Calculated properties

We ran DFT (r2SCAN) on Ta4WMoAg2 (Amm2) (on the lattice of Ta4WMoRu2) and found that its electron-phonon coupling strength λ is 0.596 and its electronic mean free path at T = 300 K is 3.516 nm.

When B$_3$PAsSb (Imm2, No. 44) is calculated with DFT (r2SCAN), the electron effective mass m* is 0.33 m_e.

When B4PAsSb2 (R3m) (-0.5% uniaxial strain along [11-20]) is calculated with DFT (r2SCAN), the volume per atom is 15 Å^3/atom.

We ran DFT (PBEsol) on Li$_2$BaSe$_2$ (I4/mmm, No. 139) (remark: without LO-TO splitting) and found that its ω$_{max}$(Γ) is 390 cm-1.

When ScPd2Sb (I4/mmm) is calculated with mBEEF (remark: doubtful: it relaxed to a cell whose proportions differ from the given one's by over 8%), the density of states N(E) averaged over approximately E$_F$ ± 0.2 eV is 0.294 states/eV per atom and the mean carrier speed at the Fermi energy is 4.870 10⁵ m/s.

We ran DFT (r2SCAN) on La$_2$Y$_2$O$_4$TeSe (Amm2, No. 38) (+2% biaxial strain parallel to (001)) (remark: without LO-TO splitting) and found that its ω$_{max}$(Γ) is 555 cm-1.

When Sc$_2$NiGa (P4/mmm, No. 123) is calculated with DFT (PBEsol), the density of states N(E) averaged over approximately E$_F$ ± 0.2 eV is 0.635 states/eV per atom, the mean carrier speed at the Fermi energy is 3.604 10⁵ m/s, the G$_H$ is 46.11 GPa, the aggregate Young's modulus Y (VRH) is 120.0 GPa, the C11 is 152.4 GPa and the C12 is 71.20 GPa.

We ran DFT (PBEsol) on Ti$_3$MoIn$_2$ (P4/mmm, No. 123) and found that its intrinsic resistivity at 300 K is 74 μΩ cm.

We ran DFT (PBEsol) on V$_3$Mo$_2$ (I4/mmm, No. 139) and found that its density of states N(E) averaged over approximately E$_F$ ± 0.2 eV is 0.964 states/eV per atom, its G$_H$ is 55.41 GPa, its aggregate Young's modulus Y (VRH) is 153.9 GPa, its C11 is 379.2 GPa, its C12 is 148.4 GPa and its C13 is 160.2 GPa.

We ran AM05 on gallium sesquioxide (R3m, No. 160) (-1% biaxial strain parallel to (0001)) and found that its calculated band-gap energy is 2.2 eV. When unstrained Ga2O3 (monoclinic, C2/m) is measured, the band gap is 4.9 eV.

When CoCuIn2 (Imm2) is calculated with DFT (PBEsol), the Hill-averaged Poisson ratio is 0.309, the speed of sound (longitudinal, polycrystalline) is 4.110 km s⁻¹, the polycrystalline shear wave velocity is 2.161 km s⁻¹ and the Debye temperature Θ$_D$ from the average sound velocity is 281.7 K.

When FrCsAt$_2$ (P4/mmm, No. 123) (-0.8% biaxial strain parallel to (001)) is calculated with DFT (r2SCAN), the static k value is 7.